Simulation summary

PBE gives hexagonal Gd2O2S (P-3m1) a net magnetic moment μ of 2.80 μB per atom.

r2SCAN gives $\mathrm{V_{O}}^{0}$ (site 6 of 6) in WReO$_{6}$ (Cmmm) (24-atom cell) a mean radial displacement of the defect's first coordination shell (positive outward) of 0.151 Å and a greatest distance moved by any host atom of 0.336 Å.

vdW-DF-C09 gives the (100) face of Cs$_{2}$S$_{3}$ (dicesium trisulfide) (Cmc2$_{1}$) (7.8 Å film) an E$_{vac}$ − E$_{CBM}$ of 2.00 eV.

LDA gives In$_{2}$Al$_{5}$AsP$_{6}$ (Cm) a directionally averaged hole effective mass (harmonic mean) of 0.421 m_0.

PET-OMat-S (machine-learned potential) gives PdPtSn$_{8}$ (C222) an atomic volume of 24.9 Å3/atom.

PBE+D3(BJ) predicts that a 2D sheet of TaWS$_{4}$ (Cm) (2 layers) has a workfunction of 5.82 eV.

PET-OMAD-S (machine-learned potential) gives the (11$\bar{2}$0) face of L11 PtPd (9.6 Å film) a γ$_{surf}$ of 2.05 J/m2.

PBE gives InGa3P2As2 (Fmm2) a modulus of rigidity (Hill average) of 39.99 GPa, a VRH-averaged elastic modulus E of 99.33 GPa, an enthalpy of mixing ΔH$_{mix}$ from the P$\bar{4}$m2 end members In$_{2}$PAs and Ga$_{2}$PAs of 11.92 meV/atom, a ν (Hill average) of 0.242, an empirically predicted hardness H$_{V}$ of 6.039 GPa and an isotropic aggregate V$_{P}$ of 4.988 km/s.

GFN1-xTB (tight binding) gives $\mathrm{O_{Ge}}$ in SiGe (R$\bar{3}$m) (1 in 14) a computed ε(lowest unoccupied) − ε(highest occupied) of 0.000 eV.

PBEsol gives $\mathrm{Sb_{Ge}}$ in GeSiO$_{4}$ (C222$_{1}$) (1 in 4) a total magnetic moment per cell of 1 Bohr magnetons and a largest atomic spin magnetic moment of 0.213 Bohr magnetons.

PBEsol gives HfTi$_{3}$ (Imm2) a Ti–neighbour distance averaged over the 12 closest atoms of 2.937 Å.

r²SCAN+rVV10 predicts that the (11-20) surface of PdTeSe (P3m1) (7.9 Å film) (remark: doubtful: it includes the strain energy of another functional's geometry) has a γ$_{surf}$ of 0.88 J/m2.

PBE predicts that Ta2Nb4C3 (C2/m) has a density of states within about 0.4 eV of the Fermi energy of 0.418 states/eV per atom.

HSE06 gives Al$_{6}$SbP$_{2}$As$_{3}$ (P31m) a computed bandgap energy of 2.33 eV.

rVV10 predicts that a 2D sheet of Bi$_{3}$SbAs$_{2}$Se$_{3}$Te$_{6}$ (remark: doubtful: it includes the strain energy of another functional's geometry) has a mixing energy relative to isostructural BiSbSeTe$_{2}$ and BiAsSeTe$_{2}$ sheets of 6.915 meV/atom.

PBEsol gives TiNb$_{5}$W$_{2}$C$_{4}$ (Pm) a lattice constant a of 4.847 Å, a lattice parameter b of 3.056 Å, a lattice parameter c of 10.69 Å, a calculated density of 9.734 g/cm³, an avg. NN distance r$_{NN}$ of 2.138 Å and a lattice angle β of the conventional cell of 90.00 degrees.

PBE gives the (010) face of Mg$_{2}$SnS$_{3}$ (Immm) (5.5 Å film) a VBM depth below vacuum of 5.09 eV.

SevenNet-0 (machine-learned potential) predicts that MgCdZn$_{4}$O$_{6}$ (P3m1) (remark: doubtful: the cell and its end members may not have kept one structure) has an enthalpy of mixing ΔH$_{mix}$ from the P3m1 end members MgZn$_{2}$O$_{3}$ and CdZn$_{2}$O$_{3}$ of 4.766 meV/atom.

PBEsol gives Fe$_{8}$CN (Fm$\bar{3}$m) a density of states within about 0.4 eV of the Fermi energy of 1.098 states/eV per atom, a spin polarization P close to the Fermi level of -35.44 % and a largest atomic spin magnetic moment of 2.930 Bohr magnetons.

SevenNet-l3i5 (machine-learned potential) predicts that PbSb2O6-type SrSb2O6 (P-31m) has a bulk modulus of 89 GPa.

PBEsol predicts that $\mathrm{Pb_{Sb}}$ in rhombohedral antimony (R$\bar{3}$m) (under -1% of biaxial strain in the (0001) plane, 12.5% Pb) has a lattice constant a of 4.281 Å, a lattice parameter c of 11.30 Å, an average nearest-neighbor distance at the 6-coordinate dopant site of 3.107 Å and a relative change in volume per atom of 1.139 %.

PBEsol gives a 2D sheet of Sb$_{2}$STe$_{2}$ a lattice constant a of 4.115 Å and a geometric thickness (center to center of the outermost atoms) of 7.093 Å.

PBEsol gives $\mathrm{V_{W}}^{0}$ in WMoCSi (P3m1) (36-atom cell) a density of states within about 0.4 eV of the Fermi energy of 0.555 states/eV per atom.

r2SCAN gives $\mathrm{B_{i}}^{0}$ in Ru (ruthenium) (Fm$\bar{3}$m) (36-atom cell) a greatest distance moved by any host atom of 0.149 Å.

HSE06@PBE predicts that the (010) face of HfZrO$_{4}$ (HZO) (Pmmn) (7.1 Å film) has an E$_{vac}$ − E$_{CBM}$ of 1.60 eV.

PBE0@PBE predicts that the (001) face of rutile magnesium fluoride (10.8 Å film) has a VBM depth below vacuum of 10.14 eV.

PBE predicts that S substituting for N (site 4 of 4) in alpha-Si3N4 (P31c) (1 in 16) (remark: doubtful: the moment doesn't fit the electron count, so bands are partly filled on this k-mesh) has a total magnetic moment per cell of 0.888 Bohr magnetons and a largest atomic spin magnetic moment of 0.051 Bohr magnetons.

PBEsol+D3 predicts that the (001) surface of stishovite (SiO2) (P42/mnm) (12.1 Å film) has a VBM depth below vacuum of 6.49 eV. Measurements on SiO2 (amorphous) find an ionisation energy of 9.4 eV.

PBE+D3(BJ) predicts that a neutral Zr vacancy in ZrCl3 (P63/mcm) (24-atom cell) has a mean radial displacement of the defect's first coordination shell (positive outward) of 0.049 Å and a greatest distance moved by any host atom of 0.419 Å.

LDA predicts that $\mathrm{V_{Al}}^{0}$ (next to 3 As and 1 Sb) in Al$_{2}$AsSb (R3m) (under +1.5% of biaxial strain in the (0001) plane ({111} on the underlying cubic axes), 52-atom cell, from the pure elements) (remark: doubtful) has a defect formation energy of 3.03 eV.

WC predicts that the (110) face of rock-salt titanium nitride (Fm$\bar{3}$m) (9.0 Å film) has a density of states within about 0.2 eV of the Fermi energy of 0.395 states/eV per atom.

PBEsol predicts that MgO (Fm-3m) has an isotropic aggregate V$_{P}$ of 9.579 km/s, an aggregate shear-wave velocity V$_{S}$ of 6.011 km/s and a Debye temperature derived from elastic moduli of 924.5 K. Experimentally, MgO (Fm-3m) has a longitudinal speed of sound of 9.32 km/s (293 K), a transverse speed of sound of 6.05 km/s (rock salt, polycrystal) and a Debye temperature of 946 K (calorimetric, low-temperature limit).